DFT results

Calculations on the rupture of the Si–Br bond of the post-halogen-etch silicon model cluster Si(SiH3)3–Br by HF(aq) (1 further explicit water, etchant at 1 mol/L, associative path) with PBE0-D3(BJ)/SMD//B3LYP-D4 (remark: this method missed its lab check; no saddle was found, so a constrained structure stands in for it) yield a ΔG_TS2 relative to the free reactants (Si-Br breaking, T = 25 °C) of 96.2 kJ/mol. With ωB97M-V/C-PCM//B3LYP-D4, we obtain for aqueous-phase Si–O bond scission in the SiO2 model cluster Si(OSiH3)2F-OSiH3 by H2O with the assistance of ethylenediamine (EDA) (microsolvated by 3 extra waters, 1 mol/L etchant, associative route) (remark: this method missed its lab check; in ωB97M-V/SMD it lies below a neighboring minimum, so is no barrier from that side) a relative Gibbs energy of TS2 (hydrogen transfer, 25 °C, separated reactants as zero) of 16.7 kJ/mol. Calculations on the Si–N bond-breaking reaction of Si(NHSiH3)2(OH)-NHSiH3 (a cluster representing silicon nitride) with HF and HCl in water (3 additional explicit water molecules, 1 M preassociated etchant, associative pathway) with PBE0-D3(BJ)/SMD//B3LYP-D4 (remark: this method missed its lab check; in ωB97M-V/SMD it lies below a neighboring minimum, so is no barrier from that side) yield a relative Gibbs energy of TS2 (hydrogen transfer, 25 °C, separated reactants as zero) of -13.5 kJ/mol. With ωB97M-V/SMD//B3LYP-D4, we obtain for Ge–H bond cleavage in the germanium cluster model Ge(GeH3)F2-H by HF2⁻ in aqueous solution (microsolvated by 3 extra waters, 1 mol/L etchant, associative route) (remark: this method missed its lab check; in ωB97M-V/SMD it lies below a neighboring minimum, so is no barrier from that side) a Gibbs energy at 25 °C of the 2nd TS (Ge–F bond formation, 2 hydrogen transfers) minus that of the separated reactants of 58.1 kJ/mol. Calculations on the wet-etch step in which HF in water breaks the Si-O bond of the SiO2 cluster model Si(OH)3-OSiH3 (microsolvated by 2 extra waters, 1 mol/L etchant, associative route) with ωB97M-V/SMD//B3LYP-D4 (remark: this method missed its lab check; in ωB97M-V/SMD it lies below a neighboring minimum, so is no barrier from that side) yield a relative Gibbs energy of TS2 (hydrogen transfer, 25 °C, separated reactants as zero) of 44.4 kJ/mol and a relative Gibbs energy of TS3 (Si-O scission, 25 °C, separated reactants = 0) of 38.2 kJ/mol. Calculations on the aqueous Si(OH)2F-OSiH3 + HF + H3O⁺ reaction (Si–O cleavage, SiO2 cluster model) (3 additional explicit water molecules, 1 M preassociated etchant, associative pathway) with ωB97M-V/C-PCM//B3LYP-D4 (remark: this method missed its lab check; in ωB97M-V/SMD it lies below a neighboring minimum, so is no barrier from that side) yield a relative Gibbs energy of TS2 (hydrogen transfer, 25 °C, separated reactants as zero) of 36.8 kJ/mol. With ωB97M-V/SMD//B3LYP-D4, we obtain for the reaction of the F⁻ anion with Si(SiH3)2(OH)–GeH3 (model compound for SiGe) that cleaves the Si–Ge linkage in water (microsolvated by 3 extra waters, 1 mol/L etchant, associative route) (remark: this method missed its lab check; no saddle was found, so a constrained structure stands in for it) a ΔG_TS2 relative to the free reactants (Si-Ge breaking, T = 25 °C) of 54.9 kJ/mol. With ωB97M-V/C-PCM//B3LYP-D4, we obtain for the aqueous cleavage of the Si-N bond of Si(OH)3-N(SiH3)2 (a cluster model of silicon nitride) by water (helped by H3PO4) (3 further explicit waters, etchant at 1 mol/L, associative path) (remark: this method missed its lab check; in ωB97M-V/SMD it lies below a neighboring minimum, so is no barrier from that side) a relative Gibbs energy of TS2 (hydrogen transfer, 25 °C, separated reactants as zero) of 47.5 kJ/mol and a relative Gibbs energy of TS3 (Si-N scission, 25 °C, separated reactants = 0) of 39.0 kJ/mol. Calculations on hydrolytic cleavage of the silicon–carbon bond in Si(OH)2F-CH2SiH3 (a molecular model for SiC or SiCO) by H3O⁺ in aqueous acid (3 additional explicit water molecules, 1 M etchant, direct pathway without adduct formation) with LC-ωPBE-D3(BJ)/SMD//B3LYP-D4 (remark: this method missed its lab check; no saddle was found, so a constrained structure stands in for it; probably too high, as the hydronium must stay beside the bond) yield a Gibbs energy of the second transition state relative to the separated reactants (Si-O forms, Si-C breaks and H transfer, 25 °C) of 176.9 kJ/mol. With r²SCAN-D4/SMD//B3LYP-D4, we obtain for the wet-etch step in which HF in water breaks the Si-O bond of the SiO2 cluster model Si(OSiH3)F2-OSiH3 (microsolvated by 3 extra waters, 1 mol/L etchant, associative route) (remark: this method missed its lab check; in ωB97M-V/SMD it lies below a neighboring minimum, so is no barrier from that side) a relative Gibbs energy of TS2 (hydrogen transfer, 25 °C, separated reactants as zero) of 26.3 kJ/mol. With PBE0-D3(BJ)/SMD//B3LYP-D4, we obtain for neutral Ga–P bond hydrolysis in Ga(OH)2(H2O)–PH2 (GaP cluster model) in water (hydrolysis pathway, in pure water, 6 extra water molecules treated explicitly) (remark: this method missed its lab check; in ωB97M-V/SMD it lies below a neighboring minimum, so is no barrier from that side; includes the metal's uptake of water; the metal may hold too few waters) a ΔG_TS2 relative to the free reactants (Ga-P breaking, T = 25 °C) of 6.5 kJ/mol. With r²SCAN-D4/SMD//B3LYP-D4, we obtain for the solution-phase oxidation by HO2⁻ of the Ge–Si linkage in Ge(SiH3)(OH)2–SiH3 (a cluster mimicking SiGe, with water as solvent) (1 further explicit water, etchant at 1 mol/L, multistep oxidation) (remark: this method missed its lab check; no saddle was found, so a constrained structure stands in for it; with so few waters the separated reactants lie too high, so the etchant seems too reactive) a ΔG_TS2 relative to the free reactants (Ge-Si breaking, T = 25 °C) of -0.3 kJ/mol. Calculations on the Si–N bond-breaking step in wet etching of silicon nitride by aqueous HF (SiF-NH at one corner of a Si4(NH)6 cage cluster, H at the others) (microsolvated by 3 extra waters, 1 mol/L etchant, associative route) with ωB97M-V/SMD//B3LYP-D4 (remark: this method missed its lab check; in ωB97M-V/SMD it lies below a neighboring minimum, so is no barrier from that side) yield a ΔG_TS2 relative to the free reactants (Si-N breaking, T = 25 °C) of -49.7 kJ/mol. Calculations on the aqueous cleavage of the Hf-O bond of Hf(OH)3-OTi(OH)3 (a cluster model of doped or mixed HfO2) by HF with H3O⁺ (microsolvated by 3 additional H2O, c(preassociated etchant) = 1 mol/L, entering ligand first adds to the metal center) with PBE0-D3(BJ)/SMD//B3LYP-D4 (remark: this method missed its lab check; in ωB97M-V/SMD it lies below a neighboring minimum, so is no barrier from that side; includes the metal's uptake of water; the metal may hold too few waters; forms with a further bridge, which can be much lower, were left out) yield a Gibbs free energy change from the isolated reactants to the second transition state (involving 2 H transfers) at 25 °C of -77.6 kJ/mol. With ωB97M-V/C-PCM//B3LYP-D4, we obtain for the aqueous cleavage of the Si-N bond of Si(NHSiH3)2(OH)-NHSiH3 (a cluster model of silicon nitride) by water (helped by NH4⁺) (microsolvated by 3 extra waters, 1 mol/L etchant, associative route) (remark: this method missed its lab check; in ωB97M-V/SMD it lies below a neighboring minimum, so is no barrier from that side) a ΔG_TS2 relative to the free reactants (Si-N breaking, T = 25 °C) of 38.0 kJ/mol. With r²SCAN-D4/SMD//B3LYP-D4, we obtain for H3O⁺-mediated Ga–As bond hydrolysis in Ga(OH)2(H2O)–AsH2 (GaAs cluster model) in aqueous solution (6 extra explicit H2O, [etchant] = 1 M, hydrolysis pathway) (remark: this method missed its lab check; in ωB97M-V/SMD it lies below a neighboring minimum, so is no barrier from that side; includes the metal's uptake of water; the metal may hold too few waters) a ΔG_TS2 relative to the free reactants (Ga-As breaking, T = 25 °C) of -8.9 kJ/mol.